{"formula": "gaseous AsH2(NEt2)", "case": "name: (diethylamino)arsine", "xc": "ωB97X-D3(BJ)", "net atomic charge of arsenic in the Hirshfeld scheme [e]": 0.15, "lowest Hirshfeld charge on a terminal H atom bonded to the central As [e]": -0.04, "maximum Hirshfeld charge q of an individual terminal H on the central As atom [e]": -0.02, "Hirshfeld charge of the diethylamido group [e]": -0.10}
{"formula": "gaseous As(vinyl)3⁺", "case": "doublet, cation of: trivinylarsine", "xc": "ωB97X-D3(BJ)", "net atomic charge of arsenic in the Hirshfeld scheme [e]": 0.48, "least positive Hirshfeld charge on one vinyl ligand [e]": 0.16, "most positive Hirshfeld charge on one vinyl ligand [e]": 0.17, "As Hirshfeld spin population": 0.56, "lowest Hirshfeld spin population on one vinyl ligand": 0.10, "highest Hirshfeld spin population on one vinyl ligand": 0.17}
{"formula": "gaseous AsH", "case": "name: arsenic monohydride", "xc": "ωB97X-D3(BJ)", "net atomic charge of arsenic in the Hirshfeld scheme [e]": 0.03, "net atomic charge of hydrogen in the Hirshfeld scheme [e]": -0.03, "As Hirshfeld spin population": 1.94, "H Hirshfeld spin population": 0.06}
{"formula": "gaseous AsO2", "case": "name: arsenic dioxide", "xc": "ωB97X-D3(BJ)", "net atomic charge of arsenic in the Hirshfeld scheme [e]": 0.61, "charge on each oxygen atom by Hirshfeld partitioning [e]": -0.30, "As Hirshfeld spin population": 0.33, "Hirshfeld spin on each O": 0.33}
{"formula": "gaseous AsMe2(NCO)⁻", "case": "doublet, in loosely held pieces, anion of: (isocyanato)dimethylarsine", "xc": "ωB97X-D3(BJ)", "net atomic charge of arsenic in the Hirshfeld scheme [e]": 0.05, "As Hirshfeld spin population": 0.80}
{"formula": "gaseous AsEt", "case": "name: ethylarsenic", "xc": "ωB97X-D3(BJ)", "net atomic charge of arsenic in the Hirshfeld scheme [e]": 0.06, "ethyl group Hirshfeld charge q(Et) [e]": -0.06, "As Hirshfeld spin population": 1.82, "ethyl ligand spin population from Hirshfeld analysis": 0.18}
{"formula": "gaseous AsH2(CF3)⁻", "case": "doublet, anion of: (trifluoromethyl)arsine", "xc": "ωB97X-D3(BJ)", "remark": "the ion is at best metastable", "net atomic charge of arsenic in the Hirshfeld scheme [e]": -0.30, "charge on each hydrogen atom by Hirshfeld partitioning [e]": -0.06, "CF3 Hirshfeld charge [e]": -0.57, "As Hirshfeld spin population": 0.63, "Hirshfeld spin on each H": 0.02, "Hirshfeld spin population of the trifluoromethyl group": 0.33}
{"formula": "gaseous AsHI⁻", "case": "singlet, anion of: hydridoiodoarsenic", "xc": "ωB97X-D3(BJ)", "net atomic charge of arsenic in the Hirshfeld scheme [e]": -0.52, "net atomic charge of hydrogen in the Hirshfeld scheme [e]": -0.09, "net atomic charge of iodine in the Hirshfeld scheme [e]": -0.39}
{"formula": "gaseous AsMe2(iPr)", "case": "name: isopropyldimethylarsine", "xc": "ωB97X-D3(BJ)", "net atomic charge of arsenic in the Hirshfeld scheme [e]": 0.15, "charge per CH3 ligand (Hirshfeld) [e]": -0.06, "net charge on the isopropyl ligand from Hirshfeld population analysis [e]": -0.05}
{"formula": "gaseous AsH2(NCO)⁺", "case": "doublet, cation of: (isocyanato)arsine", "xc": "ωB97X-D3(BJ)", "net atomic charge of arsenic in the Hirshfeld scheme [e]": 0.66, "charge on each hydrogen atom by Hirshfeld partitioning [e]": 0.10, "Hirshfeld charge on the isocyanato ligand [e]": 0.13, "As Hirshfeld spin population": 0.62, "Hirshfeld spin on each H": 0.07, "Hirshfeld spin population on the isocyanato ligand": 0.26}
{"formula": "gaseous AsF2Cl⁺", "case": "doublet, cation of: chlorodifluoroarsine", "xc": "ωB97X-D3(BJ)", "net atomic charge of arsenic in the Hirshfeld scheme [e]": 0.86, "charge on each fluorine atom by Hirshfeld partitioning [e]": -0.04, "net atomic charge of chlorine in the Hirshfeld scheme [e]": 0.23, "As Hirshfeld spin population": 0.52, "Hirshfeld spin on each F": 0.11, "Cl Hirshfeld spin population": 0.26}
{"formula": "gaseous AsHMe⁺", "case": "singlet, cation of: hydrido(methyl)arsenic", "xc": "ωB97X-D3(BJ)", "net atomic charge of arsenic in the Hirshfeld scheme [e]": 0.75, "Hirshfeld charge of the monatomic H ligand on the As center [e]": 0.06, "net Hirshfeld charge on the Me ligand [e]": 0.20}
{"formula": "gaseous AsH2(SiH3)", "case": "name: (silyl)arsine", "xc": "ωB97X-D3(BJ)", "net atomic charge of arsenic in the Hirshfeld scheme [e]": 0.00, "charge from Hirshfeld population analysis on each terminal H bound to the central As [e]": -0.01, "silyl Hirshfeld charge [e]": 0.01}
{"formula": "gaseous As(OMe)2⁻", "case": "singlet, anion of: dimethoxoarsenic", "xc": "ωB97X-D3(BJ)", "net atomic charge of arsenic in the Hirshfeld scheme [e]": -0.26, "Hirshfeld charge on each methoxy ligand [e]": -0.37}
{"formula": "gaseous AsCl3", "case": "name: arsenic trichloride", "xc": "ωB97X-D3(BJ)", "net atomic charge of arsenic in the Hirshfeld scheme [e]": 0.36, "charge on each chlorine atom by Hirshfeld partitioning [e]": -0.12}
{"formula": "gaseous AsH2(vinyl)", "case": "name: vinylarsine", "xc": "ωB97X-D3(BJ)", "net atomic charge of arsenic in the Hirshfeld scheme [e]": 0.11, "charge from Hirshfeld population analysis on each terminal H bound to the central As [e]": -0.02, "Hirshfeld partial charge on the CH=CH2 group [e]": -0.08}